First-principles data

compound; system; functional; remark; E_seg relative to the film center (negative favors segregation) [eV per N]
free-standing (111) slab of monoclinic (P21/c) HfO2 with 6 cation layers; bare, doped with 2 N for O and 1 O vacancy per 49 Å² cell, dopants in the outermost cation layer; r2SCAN on r2SCAN+rVV10 geometries; the same calculation in r2SCAN+rVV10 missed its lab check; -0.595
free-standing (001) slab of antipolar orthorhombic (Pbca) Hf0.5Zr0.5O2 with 6 cation layers; indexed on a 10.0 × 5.2 × 5.1 Å cell, Hf and Zr in alternate planes, bare, doped with 2 N for O and 1 O vacancy per 53 Å² cell, dopants in the outermost cation layer; one-shot HSE06 on r2SCAN+rVV10 orbitals and geometries; "the same calculation in r2SCAN+rVV10 missed its lab check; includes a lasting rearrangement of the host; the doped film is only metastable with the dopants in the middle; includes a lasting rearrangement of the host with the dopants in the middle; includes a rearrangement of a face with the dopants in the middle"; -0.391